DFT results

L12 FePd3 (+1.5% biaxial strain in the (110) plane) was studied in DFT-LDA, where its volume equals 13.9 Å³/atom.
Within DFT-LDA, VIn2F4 (space group No. 139) is found to have a net magnetic moment of 0.26 μB/atom.
Within DFT (PBEsol), SrScAg2 (space group No. 123) (remark: without LO-TO splitting) is found to have a highest zone-center phonon frequency of 176 cm-1.
TiWCrC3 (space group P3m1) (on the lattice of TiWTaC3) was studied in DFT (PBEsol), where its lowest optical phonon at the zone centre (negative if imaginary) equals 66.56 cm⁻¹.